crystal; case; theory; result
Ge(OH)₃-OGe(OH)₃(aq); initial state, bond at the dash not yet attacked; ωB97M-V/SMD//B3LYP-D4; "WBI(Ge–O_leaving) 0.73; IAO partial charge of the central Ge 1.80 e; IAO-derived partial atomic charge on the O being displaced -0.94 e; HOMO eigenvalue -11.494 eV; orbital energy of the possibly diffuse LUMO 0.254 eV"
third transition state in the aqueous cleavage of the Ge-O bond of Ge(OH)3-OGe(OH)3 (a cluster model of GeO2) by acid hydrolysis with H3O⁺; "3 further explicit waters, etchant at 1 mol/L, associative path; at this point: H transfer"; ωB97M-V/SMD//B3LYP-D4; "WBI(Ge–O_leaving) 0.36; IAO partial charge of the central Ge 1.76 e; IAO-derived partial atomic charge on the O being displaced -0.77 e"